DFT-r2SCAN gives W_Ni at the (101) twin boundary of MnP-type NiSi (1 solute atom per 1.01 nm²) (remark: not checked against measurements) an impurity segregation energy at the most favourable site with respect to a substitutional lattice site in bulk NiSi (negative = exothermic) of -0.21 eV.